1. amorphous SiO2 with 4.1 F per nm², etch step (*O)SiF3 + HCl(g) → *OH + SiClF3(g) (HCl breaking the last Si-O back bond; once the site has reacted with 2 HF), at the Si that starts bonded to F at 1.56, F at 1.57, F at 1.57 and O at 1.60 Å, whose 1.60 Å bond breaks, 1.45 nm² cell: HSE06-D3(BJ)//r2SCAN+rVV10 (remark: r2SCAN+rVV10 missed its lab check on barriers; one patch of a glass that a learned potential made; one site of one small amorphous model; the surface is metastable, as it has a lower form) activation energy Ea with respect to the adsorbed reactant state 1.47 eV, transition-state energy relative to the separated reactants 1.25 eV, reverse barrier height measured from the adsorbed product state 1.13 eV, overall barrier height (greatest energy of any state above any preceding one, desorption steps included) 1.47 eV